DFT results

At the PBEsol level, PtPd₃Bi₈ (R3̄) shows a bulk modulus K of 87 GPa.